Computed values

Task: estimate the rVV10 result for ZrTi3S8 in R-3m.
Answer: Hill shear modulus 16.62 GPa, isotropic Young's modulus in the Voigt–Reuss–Hill (VRH) scheme 43.71 GPa, elastic stiffness constant C$_{11}$ 131.2 GPa, elastic stiffness constant C$_{12}$ 28.85 GPa, elastic stiffness constant C$_{13}$ 12.26 GPa and elastic stiffness constant C$_{33}$ 42.19 GPa

Q: What does AM05 give for CsMg$_4$Bi$_3$ in No. 123?
A: The heat of formation is -0.37 eV per atom.